First-principles data

| compound | symmetry | case | theory | maximum power factor divided by relaxation time at 300 K [×10¹⁰ W/(m K² s)] | maximum power factor divided by relaxation time at 600 K [×10¹⁰ W/(m K² s)] | maximum power factor divided by relaxation time at 900 K [×10¹⁰ W/(m K² s)] |
|---|---|---|---|---|---|---|
| Ba2CaBi2 | Cmc21 | electrons | HSE06+SOC | 5.0 | 13 | 21 |